Computed values

Compound	System	Theory	Remark	Initial-state O 1s binding-energy shift (relative to its element's mean in the defect-free film) [eV]	Initial-state O 1s binding-energy shift (relative to the same atom without the defect) [eV]
amorphous InGaZnO_x (In/Ga/Zn molar ratio 2/3/1)	O atom (bonded to 2 In and 2 Ga; 3.00 Å from the defect) at interstitial H (charge -1; as H on metal; nearest metals In at 1.7 Å, In at 3.0 Å, Ga at 3.1 Å, Ga at 3.3 Å and Ga at 3.6 Å)	DFT-r2SCAN	not checked against measurements; a learned potential made the glass; usually not the lowest form at this charge; without the cell's charged background, about 0.2 eV higher per unit of positive charge; with the core hole its sign may differ	0.20	-0.25
amorphous InGaZnO4	O atom (bonded to 1 In, 1 Ga and 1 Zn; to 1 In, 1 Ga and 2 Zn without the defect; 3.83 Å from the defect) at interstitial H (charge +1; as a hydroxyl; nearest metals Ga at 2.5 Å, Ga at 2.5 Å, In at 2.8 Å, In at 2.8 Å and Ga at 3.2 Å)	DFT-r2SCAN	not checked against measurements; a learned potential made the glass; includes a lasting rearrangement of the glass; without the cell's charged background, about 0.2 eV higher per unit of positive charge; with the core hole its sign may differ	-0.36	-0.18